Simulation summary

According to LAK on r2SCAN geometries, an O atom (bonded to 2 In and 1 Ga; 3.29 Å from the defect) at an O vacancy (charge 0; the missing O was bonded to 2 Ga and 1 Zn; nearest metals Zn at 1.4 Å, Ga at 1.7 Å, Ga at 2.8 Å, Ga at 3.6 Å and In at 3.7 Å) in low-density non-crystalline InGaZnO4 (mass density 5.24 g/cm³) (remark: such values missed their lab check; a learned potential made the glass) has a nuclear quadrupole coupling constant C_Q of ¹⁷O of 4.27 MHz.